Compound, Case, Method, Ti-O Wiberg bond order (bond to the leaving group), Intrinsic atomic orbital charge on the central Ti [e], Intrinsic atomic orbital charge on the leaving O [e]
the first intermediate in the aqueous cleavage of the Ti-O bond of TiF3-OSi(OH)3 (a cluster model of a silicate of Ti) by H2O2 (keeping its O-O bond), "3 further explicit waters, etchant at 1 mol/L, a path on which the metal first binds the new group; at this point: with the bond whole and a new group other than water on the metal", ωB97M-V/SMD//B3LYP-D4, 0.92, 1.61, -0.88
"intermediate of the Ti(OH)3-OTi(OH)3 + H3PO4 reaction (TiO2 cluster model, Ti–O cleavage, in water)", "2 further explicit waters, etchant at 1 mol/L, a path on which the metal first binds the new group; at this point: with the bond whole and a new group other than water on the metal", ωB97M-V/SMD//B3LYP-D4, 0.74, 1.47, -0.71